{"formula": "Ge2SiN4", "sg": "P21/m, #11", "case": "Al dopant on a Ge site (Al_Ge) (site 2 of 2), 1 in 8", "xc": "PBEsol", "remark": "doubtful", "total spin magnetic moment of the cell [μB]": 0.487, "largest atomic spin magnetic moment [μB]": 0.127}
{"formula": "alpha-cristobalite silica", "case": "neutral missing Si atom (V_Si), 24-atom cell", "xc": "PBE", "total spin magnetic moment of the cell [μB]": 4, "largest atomic spin magnetic moment [μB]": 0.937}
{"formula": "SnSi7", "sg": "I-42m", "case": "Co substituting for Si (site 1 of 3), 1 in 28", "xc": "PBEsol", "remark": "doubtful: the moment doesn't fit the electron count, so bands are partly filled on this k-mesh", "total spin magnetic moment of the cell [μB]": 0.776, "largest atomic spin magnetic moment [μB]": 0.415}
{"formula": "rutile manganese(II) fluoride", "case": "neutral missing F atom (V_F), 24-atom cell", "xc": "PBE", "total spin magnetic moment of the cell [μB]": 1, "largest atomic spin magnetic moment [μB]": 4.577}
{"formula": "SnGeSiN4", "sg": "P21/m, #11", "case": "Ga dopant on a Sn site (Ga_Sn), 1 in 4", "xc": "PBE", "remark": "doubtful: the moment doesn't fit the electron count, so bands are partly filled on this k-mesh", "total spin magnetic moment of the cell [μB]": 0.779, "largest atomic spin magnetic moment [μB]": 0.149}
{"formula": "Mg2GeSiO6", "sg": "R3, #146", "case": "neutral antisite Mg on the Si sublattice (Mg_Si), 40-atom cell", "xc": "r2SCAN", "total spin magnetic moment of the cell [μB]": 2, "largest atomic spin magnetic moment [μB]": 0.192}
{"formula": "PdSeO4 (palladium selenate)", "sg": "C2/c, #15", "case": "Ag dopant on a Pd site (Ag_Pd), 16.7% Ag", "xc": "PW91", "total spin magnetic moment of the cell [μB]": 1, "largest atomic spin magnetic moment [μB]": 0.325}
{"formula": "shandite Co3InSnS2", "case": "neutral antisite S on the Sn sublattice (S_Sn), 28-atom cell", "xc": "PBEsol", "remark": "doubtful: the moment doesn't fit the electron count, so bands are partly filled on this k-mesh", "total spin magnetic moment of the cell [μB]": 1.823, "largest atomic spin magnetic moment [μB]": 0.212}
{"formula": "Ti2Si3C5", "sg": "R3m, #160", "case": "P dopant on a Si site (P_Si) (site 2 of 3), 16.7% P", "xc": "PBE", "remark": "doubtful", "total spin magnetic moment of the cell [μB]": 0.386, "largest atomic spin magnetic moment [μB]": 0.208}
{"formula": "Mg2CdZnTe4", "sg": "P3m1, #156", "case": "In dopant on a Zn site (In_Zn), 1 in 4", "xc": "PBEsol", "remark": "doubtful: the moment doesn't fit the electron count, so bands are partly filled on this k-mesh", "total spin magnetic moment of the cell [μB]": 0.667, "largest atomic spin magnetic moment [μB]": 0.152}
{"formula": "InAlAs2", "sg": "R3m, #160", "case": "neutral antisite Al on the As sublattice (Al_As) (next to 1 Al and 3 In), 32-atom cell", "xc": "RPBE", "remark": "doubtful", "total spin magnetic moment of the cell [μB]": 0.149, "largest atomic spin magnetic moment [μB]": 0.011}
{"formula": "WMoS2Se2", "sg": "P3m1, #156", "case": "neutral missing S atom (V_S) (site 2 of 4), 36-atom cell", "xc": "PBE", "total spin magnetic moment of the cell [μB]": 0.000, "largest atomic spin magnetic moment [μB]": 0.000}
{"formula": "CsAgO", "sg": "I4/mmm, #139", "case": "Pb dopant on an Ag site (Pb_Ag), 8.33% Pb", "xc": "PBEsol", "total spin magnetic moment of the cell [μB]": 0.999, "largest atomic spin magnetic moment [μB]": 0.195}
{"formula": "Sr3P4", "sg": "Cc, #9", "case": "Se dopant on a P site (Se_P) (8-fold site), 1 in 16", "xc": "PBE", "remark": "doubtful", "total spin magnetic moment of the cell [μB]": 0.333, "largest atomic spin magnetic moment [μB]": 0.039}
{"formula": "GeSb2Se2Te2", "case": "Bi dopant on a Te site (Bi_Te) (site 1 of 2) in a sheet, 1 in 8", "xc": "LDA", "remark": "doubtful", "total spin magnetic moment of the cell [μB]": 0.000, "largest atomic spin magnetic moment [μB]": 0.000}
{"formula": "LaYNb2O8", "sg": "C2, #5", "case": "Mo dopant on a Nb site (Mo_Nb) (site 2 of 2), 1 in 4", "xc": "r2SCAN+rVV10", "total spin magnetic moment of the cell [μB]": 1, "largest atomic spin magnetic moment [μB]": 0.768}